LDA gives (La, V) co-doped rutile TiO2 with 1 La and 1 V on Ti sites in 16 formula units (most stable of the configurations tested, unstressed P1 structure, axes as in ideal rutile with a ≤ b) (remark: not checked against measurements; the rutile cell is partly reconstructed; the rutile cell can't hold a distortion that may lower it; the cell is polar, so this may be a frozen ferroelectric's response; undoped rutile TiO2 comes out much too soft; includes local shifts around the defects) a point-charge polarization with formal ionic charges of 6.4 μC cm⁻².